Simulation summary

According to r2SCAN on HSE06 geometries, a N–Ca defect pair (N<sub>O</sub>–Ca<sub>Y</sub>) in cubic Y<sub>2</sub>O<sub>3</sub> (charge +1, spin 1/2, on the Y site with 6 O at a mean 2.28 Å, about C1 symmetry, nucleus: Y with 6 O at 2.24 to 2.35 Å, 5.01 Å from the atom with the most spin) (remark: the isotropic part lacks core polarization) has a ⁸⁹Y Fermi contact coupling a<sub>iso</sub> of -2.05 MHz and an axial component b of the ⁸⁹Y hyperfine tensor (where A∥ = a + 2b) of -0.21 MHz.